Computed values

## a free-standing (111) film of 5 cation layers cut from monoclinic (P21/c) ZrO2, with 4 × (O replaced by NH) on each face per 49 Å² cell
one-shot HSE06 on r²SCAN+rVV10 orbitals and geometries results
remark: not checked against measurements; sensitive to the arrangement of H
IE shift vs. bare film (from bulk Ev, avg. of both faces): -1.60 eV

## Pca2_1 HfO2 (101) slab in vacuum (8 cation layers), polar axis c, with 1 × (O replaced by 2 F) on each face per 36 Å² cell
one-shot HSE06 on r²SCAN+rVV10 orbitals and geometries results
remark: not checked against measurements; it may have no barrier to the lower form; only metastable
IE shift vs. bare film (from bulk Ev, avg. of both faces): 1.84 eV

## free-standing brookite TiO2 nanosheet with (001) faces and 6 cation layers, indexed on a 9.2 × 5.4 × 5.1 Å cell, with 7 H2O taken up on each face per 50 Å² cell
one-shot HSE06 on r²SCAN+rVV10 orbitals and geometries results
remark: not checked against measurements; some molecules are loosely bound and turn easily; sensitive to the arrangement of H
IE shift vs. bare film (from bulk Ev, avg. of both faces): -0.62 eV

## substrate-free Hf0.5Zr0.5O2 film 6 cation layers thick, cut parallel to the (110) plane of the tetragonal P42/nmc crystal, indexed on a 3.6 × 3.6 × 5.2 Å cell, Hf and Zr in alternate planes, with 4 H2O taken up on each face per 26 Å² cell
one-shot HSE06 on r²SCAN+rVV10 orbitals and geometries results
remark: not checked against measurements; some molecules are loosely bound and turn easily; sensitive to the arrangement of H
IE shift vs. bare film (from bulk Ev, avg. of both faces): -1.46 eV